{"compound": "Cl-passivated Si(110)", "system": "neutral Ge atom on Si's site, 1.25 nm² surface cell", "method": "r²SCAN+rVV10", "remark": "includes the strain of a crowded layer", "avg. Ge-host bond length (top atomic layer) [Å]": 2.37, "bond length averaged over all bonds from a second-atomic-layer Ge atom to the host lattice [Å]": 2.38, "d_mean of the Ge–host bonds, Ge in the 3rd atomic layer [Å]": 2.38, "mean length of the Ge atom's bonds to the host (in the fourth atomic layer) [Å]": 2.39, "d_avg of the Ge–host bonds with Ge in atomic layer 6 [Å]": 2.39}